First-principles data

BiSbTe3 in P2/m, 2D form, 2L by PBE+D3(BJ) → cleavage energy 0.45 J m-2
ordered GeS0.5Se0.5 in P2_1/m, 2D form, 3L by rev-vdW-DF2 → cleavage energy 0.51 J m-2